First-principles data

Formula & System & Method & Remark & C 1s binding energy (referenced to the vacuum level of the adsorbate-free surface, calibrated to one measured line) [eV] \\
\hline
OH-terminated amorphous Al$_{2}$O$_{3}$ (7.2 OH nm⁻²) & C atom (bonded to 3 H and Si; C-Si 1.88 Å; one of 2 alike) of intact adsorbed trimethyl(pyrrolidino)silane, at a coverage of 0.90/nm² & HSE06 ΔSCF on r2SCAN+rVV10 geometries & its lab check passed, but had no case like this; one small patch, and a learned potential made the glass; the surface is metastable, as it has a lower form; a bond of the surface opens & 290.15 \\
amorphous SiO2 with 4.1 OH per nm² & C atom (in a molecule with no bond to the surface; bonded to H and 2 C; one of 3 alike) of intact adsorbed pyridine, coverage 0.69 per nm² & PBEsol ΔSCF on r2SCAN+rVV10 geometries & its lab check passed, but had no case like this; one small patch, and a learned potential made the glass; the surface is metastable, as it has a lower form & 290.61 \\